Computed values

Ag5Zn3 in Pm; SevenNet-0 (machine-learned potential) (remark: without LO-TO splitting); maximum zone-center phonon frequency (no LO-TO splitting) 156 1/cm
HfSSe in P3m1; PBE+D3(BJ); G_Hill 27.39 GPa; Young's modulus (Voigt–Reuss–Hill average) 66.36 GPa; elastic stiffness c11 132.9 GPa; elastic stiffness c12 25.64 GPa; elastic stiffness c13 8.67 GPa
PdPt2IrSi4 in Pm, biaxially strained by -1% in the (001) plane; DFT-PBE; V/N 14.9 Å^3/atom
ScGe2SbS5 in P3m1; DFT (LDA); V/N 20.0 Å^3/atom
Sn2ScKO6 in Amm2, under 4 GPa pressure; DFT (r2SCAN); V/N 12.9 Å^3/atom
Lu2ScMg9 in P-3m1, on the lattice of Lu2ScTl9; PBEsol+SOC; average DOS within approximately ±0.4 eV of the Fermi level 0.851 states/eV per atom
anatase TiO2 in I41/amd, +1% uniaxial strain along [001]; PET-OMAD-S (machine-learned potential); lowest Γ-point phonon frequency excluding acoustic modes (imaginary reported as negative) 128.7 1/cm
BaCaF4 in R-3m, +1.5% biaxial strain in the (11-20) plane; DFT-PBE; calculated lowest direct bandgap 6.319 eV